Y-doped ferroelectric ZrO2 (Pca21, 6.25% cation substitution, 1.56% of O sites vacant for charge compensation) with dopants filling adjacent (001) cation planes one after another, unstrained Zr30Y2O63 supercell by hybrid DFT (HSE06) (remark: not checked against measurements) -> Hill bulk modulus 205 GPa, Hill shear modulus 96 GPa
polar orthorhombic (Pca21) HfO2 with Sn on 3.12% of the cation sites and uncompensated vacancies on 3.12% of the O sites, stress-free, one quasi-random Hf31SnO62 cell by DFT (PBEsol) (remark: not checked against measurements) -> Hill bulk modulus 205 GPa, Hill shear modulus 105 GPa
ZrO2, polar orthorhombic phase (Pca21), at zero stress by DFT (PBEsol) (remark: not checked against measurements) -> Hill bulk modulus 208 GPa, Hill shear modulus 104 GPa
vacancy-compensated Gd-doped Pca2₁ ZrO2, Gd on 18.8% of cation sites and vacancies on 4.69% of O sites, fully relaxed Zr26Gd6O61 supercell, one special quasi-random structure by DFT-LDA (remark: not checked against measurements; the polar phase is strongly distorted; a more distorted form of the stress-free polar phase is lower) -> Hill bulk modulus 198 GPa, Hill shear modulus 79 GPa
monoclinic Hf0.5Zr0.5O2, space group P21/c, with Ti substituted on 12.5% of the cation sublattice, fully relaxed Hf14Zr14Ti4O64 supercell, one special quasi-random structure by r²SCAN+rVV10 (remark: not checked against measurements) -> Hill bulk modulus 176 GPa, Hill shear modulus 95 GPa
La,Si-codoped polar orthorhombic (Pca2_1) ZrO2 with La on 12.5% and Si on 6.25% of the cation sites and compensating vacancies on 3.12% of the O sites, fully relaxed Zr26La4Si2O62 supercell, one special quasi-random structure by r²SCAN+rVV10 (remark: not checked against measurements; the polar phase is strongly distorted) -> Hill bulk modulus 172 GPa, Hill shear modulus 71 GPa
vacancy-compensated Cd-doped Pca2₁ Hf0.5Zr0.5O2, Cd on 6.25% of cation sites and vacancies on 3.12% of O sites, fully relaxed Hf15Zr15Cd2O62 supercell, one special quasi-random structure by r²SCAN+rVV10 (remark: not checked against measurements) -> Hill bulk modulus 210 GPa, Hill shear modulus 99 GPa
polar orthorhombic ZrO2 (No. 29) with 6.25% of the anions replaced by N and 3.12% of the O sites vacant to balance charge, unstrained Zr32O58N4 supercell by DFT (PBEsol) (remark: not checked against measurements; the polar phase is strongly distorted; a more distorted form of the stress-free polar phase is lower) -> Hill bulk modulus 213 GPa, Hill shear modulus 92 GPa
polar orthorhombic (Pca21) Hf0.5Zr0.5O2 with Ga on 9.38% of the cation sites and V on 9.38% of the cation sites, stress-free, one quasi-random Hf13Zr13Ga3V3O64 cell by DFT-LDA (remark: not checked against measurements) -> Hill bulk modulus 194 GPa, Hill shear modulus 78 GPa
vacancy-compensated Sr-doped Pca2₁ ZrO2, Sr on 3.12% of cation sites and vacancies on 1.56% of O sites, fully relaxed Zr31SrO63 supercell, one special quasi-random structure by r²SCAN+rVV10 (remark: not checked against measurements) -> Hill bulk modulus 201 GPa, Hill shear modulus 102 GPa
polar orthorhombic (Pca21) ZrO2 with La on 6.25% of the cation sites and compensating vacancies on 1.56% of the O sites, with the dopants filling adjacent cation planes in turn, normal to the polar phase's c axis, stress-free, Zr30La2O63 cell by DFT (PBEsol) (remark: not checked against measurements) -> Hill bulk modulus 190 GPa, Hill shear modulus 92 GPa
polar orthorhombic (Pca21) ZrO2 with S on 3.12% of the anion sites, unstrained Zr32O62S2 supercell by DFT-LDA (remark: not checked against measurements) -> Hill bulk modulus 213 GPa, Hill shear modulus 101 GPa
La,Y-codoped polar orthorhombic (Pca2_1) ZrO2 with La on 3.12% and Y on 3.12% of the cation sites and compensating vacancies on 1.56% of the O sites, fully relaxed Zr30LaYO63 supercell, one special quasi-random structure by DFT (r2SCAN) (remark: not checked against measurements) -> Hill bulk modulus 194 GPa, Hill shear modulus 98 GPa
ZrO2:La,F (P21/c monoclinic) with 12.5% cation-site La and 6.25% anion-site F, fully relaxed Zr28La4O60F4 supercell, one special quasi-random structure by r²SCAN+rVV10 (remark: not checked against measurements) -> Hill bulk modulus 185 GPa, Hill shear modulus 78 GPa
Gd,Ce-codoped polar orthorhombic (Pca2_1) Hf0.5Zr0.5O2 with Gd on 6.25% and Ce on 3.12% of the cation sites and compensating vacancies on 1.56% of the O sites, fully relaxed Zr15Hf14Gd2CeO63 supercell, one special quasi-random structure by r²SCAN+rVV10 (remark: not checked against measurements) -> Hill bulk modulus 211 GPa, Hill shear modulus 102 GPa
polar o-phase HfO2 with Zr on 50% of cation sites, the dopants occupying neighbouring cation planes one after another, perpendicular to the Pca2_1 c axis, unstrained Hf16Zr16O64 supercell by hybrid DFT (HSE06) (remark: not checked against measurements) -> Hill bulk modulus 216 GPa, Hill shear modulus 115 GPa